DFT results

When Au2BrNa3 (P4/mmm, #123) is calculated with MACE-MPA-0 (machine-learned potential) (remark: without LO-TO splitting), the top optical phonon is 182 cm⁻¹. We ran DFT (r2SCAN) on IrNb3Pt2 (P4/mmm, #123) and found that its volume is 16.1 Å³ per atom. When BaNO2Ta (P4mm, #99) is calculated with DFT (PBEsol), the highest zone-centre vibration of the computed cell is 903.4 cm⁻¹. We ran rSCAN on CaSnTe2 (R-3m, #166) and found that its mean electron mass is 0.22 electron masses.